SiAsSe in C2; r2SCAN+rVV10; shear modulus of elasticity 18 GPa; Young's modulus 44 GPa
Sr6Bi3O in Cmc2_1; r2SCAN+rVV10; shear modulus of elasticity 11 GPa; Young's modulus 29 GPa
CoTi3O7 in P-1; r2SCAN; shear modulus of elasticity 80 GPa; Young's modulus 211 GPa
HfZrN in P3m1; r2SCAN; shear modulus of elasticity 83 GPa; Young's modulus 213 GPa
Hf11N15 in C2/m; r2SCAN; shear modulus of elasticity 118 GPa; Young's modulus 296 GPa
K3SbO3 in P2_13; r2SCAN+rVV10; shear modulus of elasticity 11 GPa; Young's modulus 30 GPa
FeGa2O4 in I41/amd; r2SCAN+U; shear modulus of elasticity 70 GPa; Young's modulus 188 GPa
Heusler YCu2In; r2SCAN; shear modulus of elasticity 42 GPa; Young's modulus 110 GPa
Ti3N2 in Fddd; r2SCAN; shear modulus of elasticity 108 GPa; Young's modulus 278 GPa
Fe5GeSi2 in Cmcm; r2SCAN; shear modulus of elasticity 86 GPa; Young's modulus 220 GPa
InGa3Se5 in P1; r2SCAN; shear modulus of elasticity 14 GPa; Young's modulus 34 GPa
Y5Ru2Sb in I4/mcm; r2SCAN; shear modulus of elasticity 25 GPa; Young's modulus 66 GPa
Na12V4O15(O2) in P1; r2SCAN; shear modulus of elasticity 16 GPa; Young's modulus 44 GPa
bismuth magnesium titanate (Bi2MgTiO6) in R3; r2SCAN; shear modulus of elasticity 44 GPa; Young's modulus 115 GPa
CsBeNbSe4 in I-4; r2SCAN; shear modulus of elasticity 9 GPa; Young's modulus 22 GPa
Ca3Eu2C3P2 in Pnma; r2SCAN; shear modulus of elasticity 37 GPa; Young's modulus 91 GPa
GdAg15Al7[BO3(OH)](BO4)7 in P1; r2SCAN; shear modulus of elasticity 42 GPa; Young's modulus 115 GPa
Sr3Ge2Si2Te in I-42m; r2SCAN+rVV10; shear modulus of elasticity 21 GPa; Young's modulus 53 GPa
SrZrTiO5 in C2/c; r2SCAN; shear modulus of elasticity 38 GPa; Young's modulus 101 GPa
CuNbF8 in P-1; r2SCAN+rVV10; shear modulus of elasticity 15 GPa; Young's modulus 37 GPa
Ac2InO2 in I4/mmm; r2SCAN; shear modulus of elasticity 29 GPa; Young's modulus 73 GPa
ReSi15N32 in R-3; r2SCAN; shear modulus of elasticity 339 GPa; Young's modulus 766 GPa
BaCa4Pt2In in C2/m; r2SCAN; shear modulus of elasticity 17 GPa; Young's modulus 44 GPa
BaCu4Si in P-6m2; r2SCAN; shear modulus of elasticity 32 GPa; Young's modulus 85 GPa